Computed values

At the DFT-r2SCAN level, Nb3TaIn4O16 (space group C2) shows a mean distance from Ta to its 5 nearest neighbours of 1.988 Å and a mean distance from Nb to its 5 nearest neighbours of 1.965 Å. At the DFT-HSE06 level, NbTaO5 (space group Cm) shows a mean distance from Ta to its 5 nearest neighbours of 1.926 Å.